First-principles data

Q: What does DFT-r2SCAN give for Y_Ru substitutional defect in amorphous Ru₄₆W₂₈N₂₆ (averaged over sites) (remark: not checked against measurements; a learned potential made the glass; the glass settled further at some sites; only 1 site gave a value; sites were chosen for an easy hop of the host's atom)?
A: The hopping barrier to a neighbouring vacant Ru site is 0.45 eV.